{"formula": "hydrogen interstitial in low-density a-InGaZnO4 with a density of 5.24 g cm⁻³", "case": "q = +1, hydroxyl, d(O–Ga) = 1.94 Å, d(O–Zn) = 2.11 Å, d(O–In) = 2.24 Å, d(H···O) = 2.39 Å to the next O", "xc": "r²SCAN", "remark": "a learned potential made the glass; this method's wavenumbers just missed their lab check", "harmonic vibrational frequency of the O-H stretch [cm-1]": 3638, "O–H bond length [Å]": 0.974, "net charge on H by Bader partitioning [e]": 0.62}